Pt6AuZn [P4/mmm], 197Au Mössbauer spectrum by r2SCAN meta-GGA -> gold quadrupole splitting Δ 0.11 mm/s, EFG V_zz (Au) 1.02 ×10²¹ V/m², Au-site field-gradient asymmetry parameter 0.00
RhIr2Zn8 [Immm], 193Ir Mössbauer spectrum by r2SCAN meta-GGA -> iridium quadrupole splitting Δ 3.61 mm/s, EFG V_zz (Ir) 20.4 ×10²¹ V/m², Ir-site field-gradient asymmetry parameter 0.99
La8IrPt2C [P2/m], 193Ir Mössbauer spectrum by r2SCAN meta-GGA -> iridium quadrupole splitting Δ 1.16 mm/s, EFG V_zz (Ir) 6.69 ×10²¹ V/m², Ir-site field-gradient asymmetry parameter 0.88
Sr2YIrO6 [P21/c], 193Ir Mössbauer spectrum by r2SCAN meta-GGA -> iridium quadrupole splitting Δ -1.50 mm/s, EFG V_zz (Ir) -8.68 ×10²¹ V/m², Ir-site field-gradient asymmetry parameter 0.88
Sr2Pd3AuAl4 [P-4m2], 197Au Mössbauer spectrum by r2SCAN meta-GGA -> gold quadrupole splitting Δ 1.84 mm/s, EFG V_zz (Au) 17.3 ×10²¹ V/m², Au-site field-gradient asymmetry parameter 0.00
PtAuIn2 [P-3m1], 197Au Mössbauer spectrum by r2SCAN meta-GGA -> gold quadrupole splitting Δ -4.11 mm/s, EFG V_zz (Au) -38.8 ×10²¹ V/m², Au-site field-gradient asymmetry parameter 0.00
CaRuIrGe2 [I-4m2], 193Ir Mössbauer spectrum by r2SCAN meta-GGA -> iridium quadrupole splitting Δ 2.40 mm/s, EFG V_zz (Ir) 15.6 ×10²¹ V/m², Ir-site field-gradient asymmetry parameter 0.00
VNi4Ir [C2/m], 193Ir Mössbauer spectrum by r2SCAN meta-GGA -> iridium quadrupole splitting Δ 1.40 mm/s, EFG V_zz (Ir) 8.59 ×10²¹ V/m², Ir-site field-gradient asymmetry parameter 0.59
Ba3MgIr2O9 [P-3m1], 193Ir Mössbauer spectrum by r2SCAN meta-GGA -> iridium quadrupole splitting Δ -0.36 mm/s, EFG V_zz (Ir) -2.34 ×10²¹ V/m², Ir-site field-gradient asymmetry parameter 0.00
BaAu2SnSe4 [Ama2], 197Au Mössbauer spectrum by r²SCAN+rVV10 -> gold quadrupole splitting Δ -3.40 mm/s, EFG V_zz (Au) -29.9 ×10²¹ V/m², Au-site field-gradient asymmetry parameter 0.66
La3Au2 [C2/m], 197Au Mössbauer spectrum by r2SCAN meta-GGA -> gold quadrupole splitting Δ 3.25 mm/s, EFG V_zz (Au) 29.4 ×10²¹ V/m², Au-site field-gradient asymmetry parameter 0.50
AgIrBr4 [C2/m], 193Ir Mössbauer spectrum by r²SCAN+rVV10 -> iridium quadrupole splitting Δ -2.51 mm/s, EFG V_zz (Ir) -16.0 ×10²¹ V/m², Ir-site field-gradient asymmetry parameter 0.33
BaAgAuSb2 [I-4m2], 197Au Mössbauer spectrum by r²SCAN+rVV10 -> gold quadrupole splitting Δ -0.46 mm/s, EFG V_zz (Au) -4.36 ×10²¹ V/m², Au-site field-gradient asymmetry parameter 0.00
AuInP2 [C2/m], 197Au Mössbauer spectrum by r2SCAN meta-GGA -> gold quadrupole splitting Δ -3.95 mm/s, EFG V_zz (Au) -36.9 ×10²¹ V/m², Au-site field-gradient asymmetry parameter 0.23
Ti3Au4In [P4/mmm], 197Au Mössbauer spectrum by r2SCAN meta-GGA -> gold quadrupole splitting Δ 0.69 mm/s, EFG V_zz (Au) 6.18 ×10²¹ V/m², Au-site field-gradient asymmetry parameter 0.59
PtAgAu2 [P4/mmm], 197Au Mössbauer spectrum by r2SCAN meta-GGA -> gold quadrupole splitting Δ 1.09 mm/s, EFG V_zz (Au) 9.09 ×10²¹ V/m², Au-site field-gradient asymmetry parameter 0.91